First-principles data

| Formula | Space group | System | Theory | Remark | Result |
|---|---|---|---|---|---|
| interstitial H near the interface of amorphous Al2O3 on ZnO(11-20) | - | 1.8 Å into the amorphous Al2O3 from interface 1, bonded to 1 O at charge +1, bonded to 1 Al at charge -1 | HSE06 | one site in one model; one charge is only metastable; not converged with the cell's size; this method missed its lab check; includes rebonding | mass-weighted displacement ΔQ between the charge states (+1/-1) 11.6 amu^½ Å |
| Mo1 Si2 | I4/mmm | interstitial Pd atom | optB86b-vdW on r2SCAN geometries | not checked against measurements; may not be converged with the cell's size | solution energy (against bulk Pd) 3.79 eV |
| the reaction Al(CH3)ClI* → Al(CH3)Cl* + I* on Al/Cu-terminated θ-CuAl2(101) | - | - | harmonic transition-state theory on r2SCAN+rVV10//rev-vdW-DF2 | the same calculation in rev-vdW-DF2 missed its lab check on barriers | log10 of the forward rate constant in s⁻¹ (200 °C) 11.4; log10 of the forward rate constant in s⁻¹ (300 °C) 11.6; log10 of the forward rate constant in s⁻¹ (400 °C) 11.8; log10 of the backward rate constant in s⁻¹ (300 °C, per site at unit coverages) 10.1; log10 of the reaction probability per collision from the gas (300 °C) 0.0 |
| Si0.5Ge0.5(100)-(2×1), with one H on each dimer atom | - | etch step (*Ge)(*Si)GeF2 + HF(g) + H2O(g) → (*Si)GeF3 + *GeH + H2O(g) (HF breaking the Ge-Ge back bond, with H2O as the proton's relay; once the site has reacted with 1 HF), at the Ge that starts bonded to F at 1.75, F at 1.77, Si at 2.39 and Ge at 2.42 Å, whose 2.42 Å bond breaks, 1.22 nm² cell | rev-vdW-DF2//r2SCAN+rVV10 | not checked against measurements; one random arrangement of the alloy | co-adsorption energy of both molecules before reaction (negative if bound) -0.93 eV; reaction energy (from the separated reactants to the separated products) 0.07 eV; reaction energy (from the separated reactants to the adsorbed products, before desorption) -0.29 eV; desorption energy of the gaseous product 0.35 eV |